Computed values

ωB97M-V/SMD//B3LYP-D4 gives oxidation of the Ge-H bond of GeH(SiH3)2-H (SiGe cluster model) by H2O2(aq) with HF(aq) (3 further explicit waters, etchant at 1 mol/L, its parts already together, one-step oxidation) (remark: this method missed its lab check; B3LYP-D4 and ωB97M-V disagree, so the saddle may be misplaced; probably too high, as this functional overestimates saddles with a long O-O bond; ωB97M-V's barriers for Ge and SiGe are far above those from measured etch rates) a gas-phase electronic energy term in the Gibbs free energy barrier ΔG‡ at 25 °C of 114.4 kJ/mol, an implicit solvation term in ΔG‡ (25 °C) of -2.8 kJ/mol, a ZPE part of the Gibbs barrier (25 °C) of -10.8 kJ/mol, a thermal enthalpy contribution to the Gibbs free energy of activation at 25 °C of 2.8 kJ/mol and an entropic contribution (−TΔS‡) to the Gibbs free energy of activation at 25 °C of 44.8 kJ/mol. r²SCAN+rVV10 predicts that initially bare Si0.5Ge0.5(100), with buckled dimers (p(2×2)), after adsorbing 6.5 H per nm² (1.23 nm² cell) (remark: one random arrangement of the alloy) has a Q_Bader (mean) of added H bound to 1 Ge of -0.30 e and a mean length of the H-Ge bonds formed by added H with Ge coordination number 1 of 1.537 angstrom. one-shot HSE06 on r²SCAN+rVV10 orbitals and geometries predicts that a freestanding (111)-oriented monoclinic Hf0.5Zr0.5O2 (P21/c) thin film with a thickness of 5 cation layers (Hf and Zr in alternate planes, with 3 NH3 taken up on each face per 49 Å² cell) (remark: this method missed its lab check; sensitive to the arrangement of H; the k-mesh can miss a band edge) has an average bulk-referenced IP of the two surfaces of 5.23 eV. DD-r²SCAN gives a vacancy of N in BN in F-43m (net spin 1 μB at charge +2 and 0 μB at charge +1) (remark: such values missed their lab check) an E_em for electron capture at q = +2 (vertical, if radiative) of 4.51 eV, a vertical optical transition energy for electron ionization at q = +1 of 6.66 eV and an E_abs for hole photoemission to the valence band from q = +2 (vertical) of 2.17 eV. RPBE//rev-vdW-DF2 predicts that the reaction WOI3* → WI3* + O* on W(110) (remark: further bonds break past the saddle) has a forward activation barrier from the adsorbed reactant of 0.28 eV. HSE06 gives substitutional vanadium on the silicon site next to an interstitial hydrogen atom in 4H-SiC in No. 186 (4H polytype, charge -2, spin 1, on the quasi-cubic site of Si, about Cs symmetry, nucleus: C with 3 Si at 1.82 to 1.84 Å and 1 V at 2.07 Å, 2.07 Å from the atom with the most spin) an isotropic ¹³C hyperfine coupling constant of -12.3 MHz, an anisotropic ¹³C HFC A_aniso (A∥ = A_iso + 2A_aniso) of 0.39 MHz, a net spin within the atom's Voronoi cell of -0.001 electrons, a local s-channel spin population (PAW-sphere projection) of -0.004 electrons and a PAW-sphere p spin population of the atom of -0.016 electrons. TASK on r²SCAN geometries predicts that Si3Ge (P-4m2) doped with bismuth to 1.9×10²⁰ cm⁻³ (0.521% of the silicon sites) (ordered alloy, periodic array of neutral dopants, site beside 2 Si and 2 Ge, at the undoped r2SCAN lattice, site symmetry mm2, no spin-orbit coupling) (remark: not checked against measurements; another form is close in energy, and other methods may prefer it; the sampled k-points may miss some valleys) has a Fermi energy above the conduction band edge for jellium doping of the pure host to the same electron density of 0.269 eV. r2SCAN predicts that In-site Al near the a-Al2O3/a-In3GaZn2O8 interface (2.3 Å into the amorphous In3GaZn2O8 from interface 1, at a site bonded to 5 O) (remark: one site in one model; shallow levels aren't counted) has a stable charge state at the a-In3GaZn2O8 VBM of 1 e and a stable charge state with the Fermi level at the conduction band minimum of a-In3GaZn2O8 of 0.00 e. r2SCAN gives an O atom (bonded to 4 Zn; 3.14 Å from the defect) at interstitial H (charge -1; as H on metal; nearest metals Zn at 1.6 Å, Ga at 2.9 Å, Zn at 3.0 Å, Zn at 3.2 Å and Ga at 3.4 Å) in non-crystalline Ga-Zn oxide of metal composition Ga:Zn = 1:2 (remark: not checked against measurements; a learned potential made the glass; usually not the lowest form at this charge; without the cell's charged background, about 0.2 eV higher per unit of positive charge; with the core hole its sign may differ) an initial-state O 1s core-level shift (CLS) from the mean O binding energy in the defect-free film of -0.18 eV and an initial-state contribution to the O 1s binding energy shift, referenced to the same atom with no defect present of -0.12 eV. r2SCAN predicts that an O atom (bonded to 1 Ga and 3 Zn; 3.78 Å from the defect) at an O vacancy holding one H (charge -1; as H on metal; the missing O was bonded to 1 Ga and 3 Zn; nearest metals Zn at 1.6 Å, Zn at 2.2 Å, Zn at 2.2 Å, Ga at 2.3 Å and Zn at 3.3 Å) in non-crystalline Ga-Zn oxide of metal composition Ga:Zn = 1:5 (remark: not checked against measurements; a learned potential made the glass; it may ionize in a larger cell; metals trap two of the electrons, and in HSE06 such forms are almost never as stable as charge +1; without the cell's charged background, about 0.2 eV higher per unit of positive charge; with the core hole its sign may differ) has an initial-state O 1s core-level shift (CLS) from the mean O binding energy in the defect-free film of -0.06 eV and an initial-state contribution to the O 1s binding energy shift, referenced to the same atom with no defect present of 0.02 eV. TASK predicts that H_i near the SiO2/GaN(1-100) interface (4.6 Å into the amorphous SiO2 from interface 1, bonded to 1 O at charge +1, bonded to 1 Si at charge -1) (remark: one site in one model; a metastable level in HSE06; its depth differs with its charge; the same calculation in HSE06 missed its lab check) has a (0/-1) charge transition level above the VBM of GaN of 2.34 eV. HSE06 gives an ordinary As-As bond with 2 additional fluorine atoms close to the interface between an Al2O3 overlayer and As-terminated GaAs(001) (1.0 Å into the GaAs from interface 1, the upper As-terminated (001) face of GaAs against Al2O3) (remark: one site in one model; the passivant doesn't stay bonded at the defect; the defect moves or rebonds away from this site; this method missed its lab check) an isotropic As-75 hyperfine coupling constant of the atom with the largest spin density, charge state -1 of 468.5 MHz. HSE06 gives substitutional platinum on the titanium site (PtTi) in tetragonal TiSrO3 in No. 140 (charge +1, spin 1/2, about C1 symmetry, nucleus: O with 1 Pt at 1.93 Å, 1 Ti at 2.07 Å and 3 Sr at 2.64 to 2.78 Å, 1.93 Å from the atom with the most spin) (remark: some of the distortion may be the host's own) a ¹⁷O A_iso of -10.4 MHz, an anisotropic ¹⁷O hyperfine coupling constant b (A∥ = a + 2b) of -22.7 MHz, an eQV_zz/h at the ¹⁷O nucleus of -7.09 MHz, an EFG asymmetry (V_xx − V_yy)/V_zz of 0.62, a net spin within the atom's Voronoi cell of 0.138 electrons and a local s-channel spin population (PAW-sphere projection) of 0.002 electrons. DD-PBE0 on HSE06 geometries gives an interstitial rhodium atom (Rh(i)) in diamond cubic Si in No. 227 (charge +1, spin 1, about Td symmetry, nucleus: Si with 4 Si at 2.33 to 2.40 Å and 1 Rh at 2.48 Å, 2.48 Å from the atom with the most spin, mean of 4 alike) a net spin within the atom's Voronoi cell of 0.103 electrons. r²SCAN+rVV10 gives the etch step CH3F(g) → CH3 (on 1 O) + F (on 3 Y) (CH3F breaking its C-F bond) on pristine bixbyite Y2O3(111) (1.94 nm² cell) a ΔE_ZPE, adsorbed reactant to TS of -0.09 eV, a zero-point energy correction to the TS energy with respect to the isolated reactants of -0.05 eV, a ΔZPE for reactant adsorption of 0.03 eV and a ΔZPE of reaction, from isolated reactants to product of 0.01 eV. rev-vdW-DF2 predicts that the reaction Al(CH2CHCH2)(C2H5)* → Al(C2H5)* + CH2CHCH2* on Al-terminated NiAl(100) has a r(Al···C) of the scissile bond in the transition structure of 3.60 angstrom, a ν‡ (magnitude of the imaginary frequency, fixed slab) of 26 cm⁻¹ and a change in forward activation energy on including zero-point energy of 0.00 eV. r²SCAN+rVV10 predicts that rocksalt-structured AlN with 8.33% of its cation sites taken by Sr and 8.33% by Si (stress-free, one quasi-random Al40Sr4Si4N48 cell) has a volume per cation site of 18.30 Å³. r2SCAN predicts that polar orthorhombic (Pca21) Hf0.5Zr0.5O2 with N on 3.12% of the anion sites and compensating vacancies on 1.56% of the O sites ((111) film at 0% biaxial strain, one quasi-random Hf16Zr16O61N2 cell) (remark: not checked against measurements) has a calculated bandgap energy (counting any defect levels) of 3.72 eV. PBEsol ΔSCF on r²SCAN+rVV10 geometries gives an F atom (bonded to 3 In of the surface) of reacted MoF6 (split into F5MoO (with O from the slab, on In) and F (on In)) on fluorinated (111) face of bixbyite-structured In2O3 carrying 3.4 bridging fluorine atoms per square nanometer (coverage 0.56 per nm²) (remark: its lab check passed, but had no case like this; other products may be lower) a F 1s BE (vs. E_vac of the adsorbate-free surface, one-point calibration to experiment) of 690.13 eV. r²SCAN ΔSCF on r²SCAN+rVV10 geometries gives an O atom (in CHO2; bonded to C, and to Hf of the surface) of reacted HCOOH (split into CHO2 (on Hf) and H (on N)) on aminated monoclinic HfO2(001), with 3.8 bridging NH2 and 3.8 bridging OH per nm² (coverage 0.95 per nm²) (remark: not checked against measurements; the surface is metastable, as it has a lower form; other products may be lower) an O 1s binding energy shift relative to O bonded to C in gas-phase HCOOH of -1.78 eV, an O 1s CLS in the initial-state approximation, relative to O bonded to C in isolated HCOOH molecules of 0.28 eV and a core-hole screening part of the O 1s CLS relative to O bonded to C in an isolated HCOOH molecule of -2.06 eV. r²SCAN+rVV10 predicts that the reaction SiCl4 → SiCl3* + Cl* (dissociative adsorption) on bare α-Al2O3(0001) (1.37 nm² cell) has a saddle-point distance R(Si···O) of the bond formed in the reaction of 2.47 angstrom, a saddle-point distance R(Cl···Al) of the bond formed in the reaction of 2.32 angstrom, a saddle-point distance R(Si···Cl) of the bond broken in the reaction of 2.12 angstrom and a lower bound on the imaginary frequency of the transition state of 215 cm⁻¹. RPBE//r²SCAN+rVV10 predicts that the reaction HI(g) → I(surface) + 1/2 H2(g) on CoSi2(111) with Si–Co–Si trilayer termination and 3.6 I atoms nm⁻² adsorbed on the initially clean surface (1.10 nm² cell) (remark: not checked against measurements) has a mean reaction energy between zero coverage and this coverage of -0.93 eV. DD-r²SCAN gives substitutional copper on the zinc site next to a zinc monovacancy (CuZn–VZn) in wurtzite ZnO in No. 186 (net spin 4 μB at charge +1 and 3 μB at charge 0) (remark: the spin is unsure) a (0/1+) CTL above the VBM of 0.90 eV and a (0/1+) CTL below the CBM of 2.45 eV. r²SCAN ΔSCF predicts that an O atom (bonded to 3 Hf at 2.05 to 2.11 Å; 2.5 Å from the defect's centre; 3.3 Å into the monoclinic HfO2(001) from the electrode's outer plane) at interstitial O (0.9 Å outside the electrode's outer plane) in a stack of HfO2 (monoclinic, (001) orientation) between TiN(111) electrode layers (remark: atoms' shifts narrowly missed their lab check; one small model of the interface; the oxide's binding energies are probably too high) has a Fermi-level-referenced O 1s binding energy (calibrated with one measured line) of 531.29 eV.